When triclinic Zr6RuS (space group P-1) is calculated with PET-OMat-S (machine-learned potential), the enthalpy of formation is -0.46 eV per atom.